Calculated properties

Cr(C2H3N3)(OH)(H2O)4²⁺ (aq), octahedral, quartet, ligand bound by 1 ring N, protonated at ring N; ligand, in any protonation state: 1,2,4-triazole; ωB97M-V/SMD//B3LYP-D4 with no outer waters; Wiberg bond order from Cr to the ligand's ring N 0.40; Wiberg bond order from Cr to hydroxide 0.69; lowest Wiberg bond order from Cr to water 0.26; highest Wiberg bond order from Cr to water 0.33